DD-r²SCAN gives Y on Al's site next to Zr on Al's site in α-Al2O3 (space group R-3c) (in its lowest form at each charge) (remark: the supercell may bias an open shell's anisotropy; not checked against measurements) a lowest principal elastic dipole moment at charge 0 (positive sign: defect expands the lattice) of 31.8 eV, a middle principal value of the elastic dipole tensor Pij at q = 0 (positive = expands the crystal) of 51.3 eV and a maximum eigenvalue of the elastic dipole tensor Pij for q = 0 (positive = expansive) of 51.3 eV.
r²SCAN predicts that the N-Si pair (NO–SiIn) in bixbyite In2O3 (lowest-energy configuration for each charge state) (remark: not checked against measurements) has a lowest principal value of the elastic dipole tensor for q = +4, EF = E_VBM (positive = expansive) of 5.0 eV, a P2 (principal elastic dipole components ordered P1 ≤ P2 ≤ P3, positive = expansive), q = +4, EF = E_VBM of 9.8 eV and a P1 in the +4 charge state for EF = Ev (elastic dipole principal values ordered P1 ≥ P2 ≥ P3, positive for dilatation of the crystal) of 18.4 eV.
r²SCAN gives the La-vacancy pair (LaSc–VSc) in cubic Sc2O3 (ground-state configuration along the migration path) (remark: a rival form or path lies close; not checked against measurements) a lowest principal value of the elastic dipole tensor for q = -3, EF = E_VBM (positive = expansive) of 19.2 eV, a P2 (principal elastic dipole components ordered P1 ≤ P2 ≤ P3, positive = expansive), q = -3, EF = E_VBM of 30.2 eV and a P1 in the -3 charge state for EF = Ev (elastic dipole principal values ordered P1 ≥ P2 ≥ P3, positive for dilatation of the crystal) of 31.8 eV.
HSE gives the C-Se pair (CAs–SeAs) in cubic GaAs (lowest-energy configuration for each charge state) a lowest principal elastic dipole moment at charge 0 (positive sign: defect expands the lattice) of -11.8 eV, a middle principal value of the elastic dipole tensor Pij at q = 0 (positive = expands the crystal) of -11.7 eV and a maximum eigenvalue of the elastic dipole tensor Pij for q = 0 (positive = expansive) of -10.2 eV.